Simulation summary

[PET-MAD-S 1.6 (machine-learned potential)] Al₄Mo₃Ti₃ (Amm2): bulk modulus K = 150 GPa
[PET-MAD-S 1.6 (machine-learned potential)] C₂GaInY₆ (Fm-3m), fixed Y₆AlGaC₂ cell: bulk modulus K = 91 GPa
[SevenNet-0 (machine-learned potential)] TiSiO4 (Cmmm): bulk modulus K = 240 GPa
[PET-OMat-S (machine-learned potential)] IrO₈TaTi₂ (Pmmm): bulk modulus K = 229 GPa